B2GP-PLYP-D3(BJ)//ωB97X-D3(BJ) gives the gas-phase dissociative ionization e⁻ + SiEtCl2 → SiCl2 + C2H5⁺ + 2 e⁻ (remark: not checked against measurements) a thermodynamic threshold (T = 0 K) of 10.00 eV.

ωB97M-V//ωB97X-D3(BJ) gives the gas-phase dissociative ionization e⁻ + GeMe(vinyl) → Ge(vinyl)⁺ + CH3 + 2 e⁻ (remark: not checked against measurements) a thermodynamic threshold (T = 0 K) of 9.52 eV.

PBE0-D3(BJ)//ωB97X-D3(BJ) gives electron attachment to an isolated SnH(SiH3) molecule with dissociation into neutral SnH and the SiH3⁻ anion (remark: not checked against measurements) a thermodynamic threshold (T = 0 K) of 0.85 eV.

ωB97M-V//ωB97X-D3(BJ) gives O-atom loss on electron ionization of gaseous PtOBr (products: PtBr⁺ + O + 2 e⁻) (remark: not checked against measurements; unsure, as CCSD(T) disagrees; a ground state's spin is unsure; spin-contaminated) a thermodynamic threshold (T = 0 K) of 12.86 eV.